DFT results

According to DFT (r2SCAN), BaS4O13 [C2/c] has a centre of the most intense infrared absorption band of 1397 cm-1, an intensity of the strongest infrared line of 1218 km/mol, a total integrated IR intensity of 9929 km/mol and a maximum polar-mode LO frequency ωLO of 1440 cm-1.
According to r²SCAN+rVV10 and r²SCAN, Zn(HSeO3)2·2H2O [P2_1/c] has a centre of the most intense infrared absorption band of 3144 cm-1, an intensity of the strongest infrared line of 3917 km/mol, a total integrated IR intensity of 17260 km/mol and a maximum polar-mode LO frequency ωLO of 3555 cm-1.
According to r²SCAN+U and PBEsol+U, WMo2O6 [P42/mnm] has a centre of the most intense infrared absorption band of 602 cm-1, an intensity of the strongest infrared line of 3648 km/mol, a total integrated IR intensity of 11681 km/mol and a maximum polar-mode LO frequency ωLO of 753 cm-1.
At the DFT (r2SCAN) level, zincospiroffite (Zn2Te3O8) shows a centre of the most intense infrared absorption band of 207 cm-1, an intensity of the strongest infrared line of 1463 km/mol, a total integrated IR intensity of 9620 km/mol and a maximum polar-mode LO frequency ωLO of 761 cm-1.
According to r²SCAN+U and HSE06, SrZnFe(PO4)2 [P-1] has a centre of the most intense infrared absorption band of 1090 cm-1, an intensity of the strongest infrared line of 1034 km/mol, a total integrated IR intensity of 8076 km/mol and a maximum polar-mode LO frequency ωLO of 1183 cm-1.
According to r²SCAN and PBEsol, Y6TaO12 [R-3] has a centre of the most intense infrared absorption band of 317 cm-1, an intensity of the strongest infrared line of 5950 km/mol, a total integrated IR intensity of 17783 km/mol and a maximum polar-mode LO frequency ωLO of 584 cm-1.
At the DFT (r2SCAN) level, LaMg2NbN4 [Pmn2_1] shows a centre of the most intense infrared absorption band of 639 cm-1, an intensity of the strongest infrared line of 2598 km/mol, a total integrated IR intensity of 10048 km/mol and a maximum polar-mode LO frequency ωLO of 823 cm-1.
According to r²SCAN+U and HSE06, MgNiPdF6 [P4_2nm] has a centre of the most intense infrared absorption band of 435 cm-1, an intensity of the strongest infrared line of 916 km/mol, a total integrated IR intensity of 2217 km/mol and a maximum polar-mode LO frequency ωLO of 555 cm-1.
According to DFT (r2SCAN), cubic hafnium dioxide has a centre of the most intense infrared absorption band of 238 cm-1, an intensity of the strongest infrared line of 3261 km/mol, a total integrated IR intensity of 3261 km/mol and a maximum polar-mode LO frequency ωLO of 634 cm-1.
At the r²SCAN+U and HSE06 level, Sr6NiRu2O12 [C2/m] shows a centre of the most intense infrared absorption band of 637 cm-1, an intensity of the strongest infrared line of 4264 km/mol, a total integrated IR intensity of 20949 km/mol and a maximum polar-mode LO frequency ωLO of 790 cm-1.
At the PBEsol+U level, Ba2Cu2CrF12 [P-1] shows a centre of the most intense infrared absorption band of 598 cm-1, an intensity of the strongest infrared line of 690 km/mol, a total integrated IR intensity of 4656 km/mol and a maximum polar-mode LO frequency ωLO of 668 cm-1.
At the r²SCAN+U and HSE06 level, BaDy2NiO5 [Immm] shows a centre of the most intense infrared absorption band of 315 cm-1, an intensity of the strongest infrared line of 1607 km/mol, a total integrated IR intensity of 6355 km/mol and a maximum polar-mode LO frequency ωLO of 807 cm-1.
At the r²SCAN+rVV10 and r²SCAN level, InSe3 [P1] shows a centre of the most intense infrared absorption band of 209 cm-1, an intensity of the strongest infrared line of 94.1 km/mol, a total integrated IR intensity of 435 km/mol and a maximum polar-mode LO frequency ωLO of 251 cm-1.
According to DFT (r2SCAN), RbGaCr2O8 [C2/m] has a centre of the most intense infrared absorption band of 865 cm-1, an intensity of the strongest infrared line of 2566 km/mol, a total integrated IR intensity of 7700 km/mol and a maximum polar-mode LO frequency ωLO of 1043 cm-1.
At the r²SCAN+U and HSE06 level, TlFeF3 [Cmmm] shows a centre of the most intense infrared absorption band of 183 cm-1, an intensity of the strongest infrared line of 190 km/mol, a total integrated IR intensity of 1322 km/mol and a maximum polar-mode LO frequency ωLO of 471 cm-1.
According to DFT (r2SCAN), Ag2AlBS4 [I-4] has a centre of the most intense infrared absorption band of 604 cm-1, an intensity of the strongest infrared line of 1277 km/mol, a total integrated IR intensity of 3225 km/mol and a maximum polar-mode LO frequency ωLO of 635 cm-1.